First-principles data

r²SCAN predicts that Ca₃LaZn₄ intermetallic (P4/mmm, No. 123) has an EFG Vzz (La) of 3.14 ×10²¹ V/m², an asymmetry parameter of the electric field gradient at La of 0.00, a La quadrupolar coupling magnitude of 15.7 MHz, a highest La NQR frequency of 3.36 MHz, an EFG Vzz (Zn) of -0.23 ×10²¹ V/m² and an asymmetry parameter of the electric field gradient at Zn of 0.68.